(111) intrinsic stacking fault in a random fcc Cu0.917Al0.083 alloy, without segregation
functional: r2SCAN
remark: rough
increase in separation across the fault, along the fault normal: 0.00 angstrom

zinc selenide (F-43m), intrinsic-type stacking fault on the (111) plane, under 3% tensile strain along the plane's normal, counting the work against that constant stress
functional: r2SCAN
normal displacement across the fault (positive for expansion): 0.017 angstrom
change in electron potential energy across the fault in the direction of the cation face: 0.010 eV

carbon (Fd-3m), intrinsic-type stacking fault on the (111) plane, under 2% compressive biaxial strain in the plane
functional: r2SCAN
normal displacement across the fault (positive for expansion): 0.049 angstrom

silicon carbide (P6_3mc), double Shockley-type stacking fault (DSSF) with Zhdanov notation (6,2) on (0001), 4H polytype, Zhdanov numbers counted towards the Si face, under 3% compressive strain along the plane's normal, counting the work against that constant stress
functional: r2SCAN
normal displacement across the fault (positive for expansion): -0.009 angstrom
change in electron potential energy across the fault in the direction of the cation face: -0.359 eV

silver (Fm-3m), coherent (111) twin boundary, under 3% compressive strain along the plane's normal, counting the work against that constant stress
functional: r2SCAN
remark: rough
normal displacement across the fault (positive for expansion): 0.01 angstrom

midway position of the rigid shift by 1/6[11-2] across (111) in a random face-centred cubic Cu0.75Ag0.25 alloy, without segregation
functional: r2SCAN
remark: rough
increase in separation across the fault, along the fault normal: 0.06 angstrom

the I2 stacking fault on (0001) in a random wurtzite Ga0.917In0.083N alloy, without segregation
functional: r2SCAN
increase in separation across the fault, along the fault normal: 0.012 angstrom

midway position of the rigid shift by 1/6[11-2] across (111) in a random face-centred cubic Ag0.833Zn0.167 alloy, without segregation
functional: r2SCAN
remark: rough
increase in separation across the fault, along the fault normal: 0.07 angstrom

molybdenum (Im-3m), coherent (112) twin boundary, under 3% compressive strain along the plane's normal, counting the work against that constant stress
functional: r2SCAN
remark: rough
normal displacement across the fault (positive for expansion): 0.07 angstrom

AlN (P63mc), inversion domain boundary of the type IDB* on (10-10), under 2% compressive biaxial strain in the plane
functional: r2SCAN
normal displacement across the fault (positive for expansion): 0.038 angstrom

the I2 stacking fault on (0001) in a random hcp Ru0.833Ir0.167 alloy, without segregation
functional: r2SCAN
remark: rough
increase in separation across the fault, along the fault normal: 0.08 angstrom

scandium (P6_3/mmc), (0001) intrinsic stacking fault with ...ABABCBCB... stacking
functional: r2SCAN
remark: rough
normal displacement across the fault (positive for expansion): 0.05 angstrom

zinc telluride (F-43m), coherent (111) twin boundary, a rotation twin, under 3% tensile strain along the plane's normal, counting the work against that constant stress
functional: r2SCAN
normal displacement across the fault (positive for expansion): 0.012 angstrom
change in electron potential energy across the fault in the direction of the cation face: -0.007 eV

midway position of the rigid shift by 1/6[11-2] across (111) in a random face-centred cubic Ag0.833Mg0.167 alloy, without segregation
functional: r2SCAN
remark: rough
increase in separation across the fault, along the fault normal: 0.07 angstrom

Mg (P63/mmc), coherent twin boundary on (10-12)
functional: r2SCAN
remark: rough
normal displacement across the fault (positive for expansion): 0.03 angstrom

deformation-type intrinsic stacking fault (I2) on (0001) in a random hcp Ti0.5Zr0.5 alloy, without segregation
functional: r2SCAN
remark: this method probably overstates the magnetism; rough
increase in separation across the fault, along the fault normal: 0.05 angstrom